formula	symmetry	theory	result
monoclinic HfSe₂S	P2₁/m	r2SCAN+rVV10	electron occupation of the 5d subshell per hafnium atom 2.7; electron occupation of the 4p subshell per selenium atom 4.2; band center ε_4p − E_VBM of occupied Se states -2.88 eV; electron occupation of the 3p subshell per sulfur atom 4.6; band center ε_3p − E_VBM of occupied S states -2.93 eV
Ca2InGa2	C2/m	r2SCAN	electron occupation of the 4p subshell per gallium atom 2.8; mean energy of the filled gallium 4p states measured from the Fermi level -2.03 eV
cubic Sr₂GaVO₆	Fm3̄m	r2SCAN	electron occupation of the 2p subshell per oxygen atom 5.0; band center ε_2p − E_VBM of occupied O states -2.33 eV
monoclinic Sr₂In₃Ga	Cm	r2SCAN	electron occupation of the 5s subshell per indium atom 1.2; mean energy of the filled indium 5s states measured from the Fermi level -6.00 eV; electron occupation of the 5p subshell per indium atom 2.5; mean energy of the filled indium 5p states measured from the Fermi level -2.62 eV; electron occupation of the 4s subshell per gallium atom 1.2; mean energy of the filled gallium 4s states measured from the Fermi level -6.50 eV
tetragonal LiUO₂(PO₄)·4H₂O	P4/n	r2SCAN+rVV10	electron occupation of the 3p subshell per phosphorus atom 1.0; band center ε_3p − E_VBM of occupied P states -4.90 eV; electron occupation of the 2p subshell per oxygen atom 4.9; band center ε_2p − E_VBM of occupied O states -2.75 eV
cubic CaAg₂	Fd3̄m	r2SCAN	electron occupation of the 4d subshell per silver atom 9.9; mean energy of the filled silver 4d states measured from the Fermi level -4.94 eV
Ra3CoN3	P63/m	r2SCAN	electron occupation of the 3d subshell per cobalt atom 7.2; mean energy of the filled cobalt 3d states measured from the Fermi level -3.77 eV; electron occupation of the 2p subshell per nitrogen atom 4.4; mean energy of the filled nitrogen 2p states measured from the Fermi level -2.83 eV
triclinic Pr₅Si₂O₈(SeO₃)₃F	P1̄	r2SCAN	electron occupation of the 2p subshell per oxygen atom 4.9; band center ε_2p − E_VBM of occupied O states -2.31 eV; electron occupation of the 2p subshell per fluorine atom 5.5; band center ε_2p − E_VBM of occupied F states -3.88 eV
Ni12Pt2Ge7	P-6	r2SCAN	electron occupation of the 4p subshell per germanium atom 3.0; mean energy of the filled germanium 4p states measured from the Fermi level -4.69 eV
monoclinic Cs₂RbCo(CN)₆	P2₁/c	r2SCAN	electron occupation of the 5p subshell per cesium atom 6.0; band center ε_5p − E_VBM of occupied Cs states -6.06 eV; electron occupation of the 4p subshell per rubidium atom 6.0; band center ε_4p − E_VBM of occupied Rb states -8.04 eV; electron occupation of the 3d subshell per cobalt atom 7.6; band center ε_3d − E_VBM of occupied Co states -1.46 eV
orthorhombic Sr₃GeSe₄	Pmn2₁	r2SCAN+rVV10	electron occupation of the 4s subshell per germanium atom 1.9; band center ε_4s − E_VBM of occupied Ge states -6.30 eV; electron occupation of the 4p subshell per germanium atom 2.0; electron occupation of the 4p subshell per selenium atom 5.2; band center ε_4p − E_VBM of occupied Se states -1.74 eV
rhombohedral BaMgAu₄In₂	R3̄m	r2SCAN	electron occupation of the 5p subshell per indium atom 2.6; mean energy of the filled indium 5p states measured from the Fermi level -3.11 eV
orthorhombic Fe₃Ni₂Rh	Cmmm	r2SCAN	electron occupation of the 3d subshell per iron atom 6.6; mean energy of the filled iron 3d states measured from the Fermi level -3.14 eV; electron occupation of the 3d subshell per nickel atom 8.8; mean energy of the filled nickel 3d states measured from the Fermi level -2.37 eV; electron occupation of the 4d subshell per rhodium atom 8.4; mean energy of the filled rhodium 4d states measured from the Fermi level -2.84 eV
CaCoAs2	P4/nmm	r2SCAN	electron occupation of the 3d subshell per cobalt atom 8.0; mean energy of the filled cobalt 3d states measured from the Fermi level -2.23 eV; electron occupation of the 4s subshell per arsenic atom 1.7; mean energy of the filled arsenic 4s states measured from the Fermi level -11.22 eV; electron occupation of the 4p subshell per arsenic atom 3.9; mean energy of the filled arsenic 4p states measured from the Fermi level -3.43 eV
tetragonal RbMoO(PO₄)Cl	P4/nmm	r2SCAN+U	electron occupation of the 4p subshell per rubidium atom 6.0; band center ε_4p − E_VBM of occupied Rb states -9.13 eV; electron occupation of the 4d subshell per molybdenum atom 3.5; band center ε_4d − E_VBM of occupied Mo states -4.59 eV; electron occupation of the 3p subshell per phosphorus atom 1.0; band center ε_3p − E_VBM of occupied P states -6.23 eV
monoclinic C₁₀H₂₂N₄S₂	P2₁/c	r2SCAN+rVV10	electron occupation of the 3p subshell per sulfur atom 4.4; band center ε_3p − E_VBM of occupied S states -1.51 eV
LaBi2O4At	P4/mmm	r2SCAN	electron occupation of the 6p subshell per bismuth atom 1.5; band center ε_6p − E_VBM of occupied Bi states -4.03 eV; electron occupation of the 2p subshell per oxygen atom 4.9; band center ε_2p − E_VBM of occupied O states -2.90 eV; electron occupation of the 6p subshell per astatine atom 5.4; band center ε_6p − E_VBM of occupied At states -1.59 eV
monoclinic SrPt₂Al₃	C2/m	r2SCAN	electron occupation of the 5d subshell per platinum atom 9.1; mean energy of the filled platinum 5d states measured from the Fermi level -3.86 eV; electron occupation of the 3p subshell per aluminum atom 2.3; mean energy of the filled aluminum 3p states measured from the Fermi level -3.49 eV
monoclinic La₄TeSeS₂	P2/m	r2SCAN+rVV10	electron occupation of the 5d subshell per lanthanum atom 2.1; electron occupation of the 4f subshell per lanthanum atom 0.2; mean energy of the filled lanthanum 4f states measured from the Fermi level -2.34 eV; electron occupation of the 5s subshell per tellurium atom 1.5; mean energy of the filled tellurium 5s states measured from the Fermi level -12.12 eV; electron occupation of the 5p subshell per tellurium atom 4.4
Rb4BiH	Cmcm	r2SCAN+rVV10	electron occupation of the 1s subshell per hydrogen atom 1.6; band center ε_1s − E_VBM of occupied H states -2.56 eV
trigonal KAgSeO₄	P31c	r2SCAN	electron occupation of the 3p subshell per potassium atom 6.0; band center ε_3p − E_VBM of occupied K states -11.93 eV; electron occupation of the 4d subshell per silver atom 9.9; band center ε_4d − E_VBM of occupied Ag states -1.14 eV; electron occupation of the 4p subshell per selenium atom 1.4; band center ε_4p − E_VBM of occupied Se states -6.05 eV
trigonal Fe₂ScF₉	P3̄m1	r2SCAN+U	electron occupation of the 3d subshell per iron atom 5.5; band center ε_3d − E_VBM of occupied Fe states -4.53 eV; electron occupation of the 3d subshell per scandium atom 1.0; band center ε_3d − E_VBM of occupied Sc states -2.24 eV; electron occupation of the 2p subshell per fluorine atom 5.7; band center ε_2p − E_VBM of occupied F states -1.58 eV
tetragonal Ba₁₃Sn₈Si₆As₂₂	I4̄2m	r2SCAN+rVV10	electron occupation of the 4s subshell per arsenic atom 1.7; band center ε_4s − E_VBM of occupied As states -10.21 eV; electron occupation of the 4p subshell per arsenic atom 4.1; band center ε_4p − E_VBM of occupied As states -2.27 eV
Sc4Ag3Ga2	C2/m	r2SCAN	electron occupation of the 3d subshell per scandium atom 1.8; mean energy of the filled scandium 3d states measured from the Fermi level -1.74 eV; electron occupation of the 4d subshell per silver atom 9.7; mean energy of the filled silver 4d states measured from the Fermi level -5.29 eV; electron occupation of the 4s subshell per gallium atom 1.3; mean energy of the filled gallium 4s states measured from the Fermi level -6.52 eV